Computed values

monoclinic gallium(III) oxide, substitutional Os impurity at the Ga site, charge +2, spin 3/2, on the Ga site with 6 O at a mean 2.00 Å, about Cs symmetry, nucleus: Ga with 4 O at 1.81 to 1.90 Å, 3.41 Å from the atom with the most spin, mean of 2 alike by HSE06 → nuclear quadrupole coupling constant (NQCC) of gallium-69 27.2 MHz, η_EFG 0.16, net spin within the atom's Voronoi cell 0.007 electrons, s-orbital spin population in the atom's PAW sphere 0.002 electrons, p contribution to the site's PAW-sphere spin magnetisation 0.004 electrons, d contribution to the site's PAW-sphere spin magnetisation 0.003 electrons
gallium nitride (GaN), substitutional Fe impurity at the Ga site neighboring a substitutional S impurity at the N site, charge +1, spin 5/2, about C3v symmetry, nucleus: Ga with 4 N at 1.93 to 1.96 Å, 2.92 Å from the atom with the most spin, mean of 3 alike by PBEsol on HSE06 geometries (remark: the sign means little, as η is near 1) → nuclear quadrupole coupling constant (NQCC) of gallium-69 -9.85 MHz